{"formula": "Ba2CaCu2ZnO6", "sg": "P4/mmm", "case": "(101) surface plane, 3.7-Å-thick slab", "xc": "HSE06", "calculated energy band gap [eV]": 0.00}
{"formula": "SnSi3C", "sg": "Imm2", "xc": "PET-MAD-S 1.6 (machine-learned potential)", "incompressibility [GPa]": 104}
{"formula": "Ba2CoN2", "sg": "C2/m", "xc": "PBEsol", "remark": "without LO-TO splitting", "top zone-centre optical mode [cm-1]": 695}
{"formula": "La3Pt2Cu4", "case": "(001)-oriented film, film thickness ca. 8 Å, Miller–Bravais indices {10-11} in the hexagonal parent, Au substitution at the outermost Cu positions", "xc": "PBEsol", "mean distance to the closest neighbouring atom [Å]": 2.693, "thickness d from the bottommost to the topmost atom [Å]": 6.323, "first-neighbor distance from a substitutional site to the film's host atoms [Å]": 2.724}
{"formula": "Cu2Sb2Se5", "case": "sheet", "xc": "PBEsol", "density of states N(E) averaged over approximately EF ± 0.4 eV [states/eV per atom]": 0.511}
{"formula": "ordered SrPb2O2Br1.5Cl0.5", "sg": "P1", "xc": "HSE06", "remark": "doubtful: it includes the strain energy of another functional's geometry", "mixing energy relative to SrPb2O2Cl2 and SrPb2O2Br2 in the C2/m structure [meV per atom]": 0.776}
{"formula": "Bi3InSb2Te9", "case": "neutral missing Te atom (site 7 of 9) in a sheet, 30-atom supercell, referenced to the pure elements", "xc": "SevenNet-l3i5 (machine-learned potential)", "defect formation enthalpy ΔHf [eV]": 0.79}
{"formula": "Y2Pt5Cu5", "sg": "Pmmm", "case": "neutral Cu-on-Y antisite (18-fold site), 24-atom cell", "xc": "LDA", "density of states N(E) averaged over approximately EF ± 0.4 eV [states/eV per atom]": 0.456}
{"formula": "TiV2", "sg": "P63/mmc", "case": "(10-10) surface plane, 13.0-Å-thick slab", "xc": "MEAM (force field)", "surface energy γ [J/m^2]": 2.79}
{"formula": "Ba5Ga", "sg": "P4/mmm", "case": "(110) surface, 11.7 Å film", "xc": "PBEsol", "surface energy γ [J/m^2]": 0.39}
{"formula": "NiV2F12", "sg": "P-1", "case": "sheet, 2 layers", "xc": "HISS", "valence band maximum below the vacuum level [eV]": 10.82}
{"formula": "NpNi2Ge2", "sg": "I4/mmm", "case": "(100) surface, 4.0 Å film", "xc": "PBEsol", "remark": "not the ground state", "mean distance to the closest neighbouring atom [Å]": 2.385, "film thickness t from the outermost nuclear positions [Å]": 2.705, "shortest interatomic distance d_min [Å]": 2.306}
{"formula": "ZrPdSb", "sg": "Pnma", "case": "(001) surface plane, 7.9-Å-thick slab", "xc": "HSE06", "calculated energy band gap [eV]": 0.00}
{"formula": "RbO4Br", "sg": "Pnma", "case": "(100) surface plane, 9.4-Å-thick slab", "xc": "HSE06", "surface energy γ [J/m^2]": 0.15}
{"formula": "rock-salt calcium oxide", "measured": "a = 4.8 Å (sodium chloride structure, 298 K)", "xc": "r²SCAN", "unit-cell parameter a [Å]": 4.795}
{"formula": "ordered Ta0.5Nb0.5Pt7", "sg": "P4/mmm", "case": "neutral missing Pt atom (site 1 of 5), calculated in a cell of 32 atoms", "xc": "r²SCAN", "mean radial displacement of the defect's first coordination shell (positive outward) [Å]": -0.032, "maximum atomic displacement in the host lattice [Å]": 0.063}